| Compound | Space group | Case | Functional | Hole mass (harmonic mean over directions) [m_e] |
|---|---|---|---|---|
| Ga1 La2 O6 Sc1 | C2/m, #12 | with the lattice vectors of La₂ScAlO₆ | DFT-r2SCAN | 1.222 |